* ordered AuIn$_{0.5}$Ga$_{1.5}$ in P$\bar{4}$m2, tetragonal: DFT-r2SCAN L* value 86, redness (a*) -1, b* value -6, CIELAB chroma 6